Computed values

formula	space group	system	functional	E_vac − E_F [eV]
Nb4BSi(101) surface	#124	5.7 Å thick film	HSE06	3.57
FePt4(100) surface	#87	9.2 Å thick film	HSE06	5.01